[DFT (PBEsol)] cubic Mg2S6ScTa (space group Fm-3m, #225): density = 3.496 g/cm³, mean distance to the nearest neighbour = 2.584 Å, lattice constant a = 9.609 Å, mean distance from the Mg site to its 12 nearest neighbours = 3.397 Å
[DFT (PBE)] Ta2TiMoO8 (space group Imm2): density = 7.492 g/cm³, mean distance to the nearest neighbour = 2.008 Å, lattice constant a = 6.804 Å, lattice constant b = 6.847 Å, lattice constant c = 6.030 Å, mean distance from the Mo site to its 6 nearest neighbours = 2.090 Å